| crystal | system | theory | remark | quadrupole coupling C_Q of ¹⁷O [MHz] |
|---|---|---|---|---|
| InGaZnO4 quenched into the amorphous state at 270 K ps⁻¹ | O atom (bonded to 2 In and 2 Zn; to 2 In and 1 Zn without the defect; 2.73 Å from the defect) at an O vacancy holding one H (charge -1; as H on metal; the missing O was bonded to 1 In, 1 Ga and 1 Zn; nearest metals Zn at 1.6 Å, In at 2.0 Å, Ga at 2.5 Å, Zn at 3.1 Å and Zn at 3.5 Å) | HSE06 on r2SCAN geometries | such values missed their lab check; a learned potential made the glass; it may ionize in a larger cell; metals trap two of the electrons, and in HSE06 such forms are almost never as stable as charge +1; includes a lasting rearrangement of the glass | 1.18 |
| amorphous InGaZnO_x (In/Ga/Zn molar ratio 3/1/1) | O atom (bonded to 1 In and 2 Zn; to 1 In and 3 Zn without the defect; 1.68 Å from the defect) at an O vacancy holding two H (charge +2; as one H on metal and a hydroxyl; the missing O was bonded to 3 In; nearest metals In at 1.8 Å, In at 2.5 Å, In at 2.7 Å, Zn at 3.3 Å and In at 3.5 Å) | HSE06 on r2SCAN geometries | such values missed their lab check; a learned potential made the glass | -4.46 |